crystal	symmetry	case	method	remark	total spin magnetic moment of the cell [μ_B]	maximum local spin moment [μ_B]
ordered Mg$_{0.5}$Zn$_{0.5}$WO$_4$	P2, No. 3	nitrogen-on-oxygen substitution (site 3 of 4), 1/16 substitution	DFT (PBE)	-	0.999	0.460
ordered W$_{0.5}$Mo$_{0.5}$S$_{1.5}$Se$_{0.5}$	P3m1, No. 156	neutral molybdenum vacancy, periodic cell with 24 atoms	DFT (PBE)	doubtful: the moment doesn't fit the electron count, so bands are partly filled on this k-mesh	1.097	0.165
Zr$_3$GeO$_8$	I$\bar{4}$2m, No. 121	tantalum-on-zirconium substitution (4-fold site), 1/6 substitution	DFT (PBEsol)	-	0.974	0.470
ordered In$_{0.5}$Ga$_{0.5}$Se$_{0.5}$Te$_{0.5}$	R3m, No. 160	nitrogen-on-selenium substitution, +1% biaxial strain in the (0001) plane (indexed on the ordered cell), 1 in 7	PBE+D3(BJ)	doubtful	0.149	0.015
InAlO$_3$	P6$_3$/mmc, No. 194	neutral aluminum vacancy, periodic cell with 30 atoms	DFT (PBEsol)	-	2.999	0.459
SrPbTi$_2$O$_6$	Pmm2, No. 25	neutral titanium vacancy, periodic cell with 30 atoms	DFT (PBEsol)	-	0.000	0.000
MnSiO4	Cmmm	Fe substituting for Mn, 1 in 6	LDA+U	-	1.004	3.534
Mg5ZnS6	Cmmm	neutral Mg vacancy (site 3 of 3), 24-atom cell	rSCAN	doubtful: the moment doesn't fit the electron count, so bands are partly filled on this k-mesh	1.407	0.129
KCuNb$_2$O$_6$	R32, No. 155	neutral copper vacancy, periodic cell with 40 atoms	DFT (PBE)	-	1	0.269
ordered Sr$_{0.5}$Ca$_{0.5}$F$_2$	P4/mmm, No. 123	neutral strontium vacancy, periodic cell with 48 atoms	r2SCAN meta-GGA	-	2	0.202
In$_2$GaAl$_3$N$_6$	P3m1, No. 156	germanium-on-nitrogen substitution (site 6 of 6), 1/18 substitution	DFT (PBE)	-	1	0.202
AlBN2	P3m1	neutral Al vacancy, under -1% of biaxial strain in the (0001) plane, 36-atom cell	r2SCAN meta-GGA	-	3	0.559